Simulation summary

At the DFT-HSE06 level, Ti3N3Br2Cl (space group Pmm2) shows a calculated smallest direct gap of 1.34 eV.